Computed values

tetragonal YFe₁₀Ge₂ [#139] | DFT-r2SCAN | bulk modulus 126 GPa
Ta6WBi [Pm-3] | DFT-r2SCAN | bulk modulus 206 GPa
orthorhombic HfTa₂CoB₃ [#63] | DFT-r2SCAN | bulk modulus 244 GPa
monoclinic Y₁₁Sb₅O₂₈ [#6] | DFT-r2SCAN | bulk modulus 155 GPa
La4Y2O9 [C2/m] | DFT-r2SCAN | bulk modulus 136 GPa
rhombohedral HfTi₂C₂ [#166] | DFT-r2SCAN | bulk modulus 162 GPa
tetragonal molybdenum monoxide [#115] | r2SCAN+U | bulk modulus 164 GPa
antiperovskite Mn3ZnN [Pm-3m] | DFT-r2SCAN | bulk modulus 132 GPa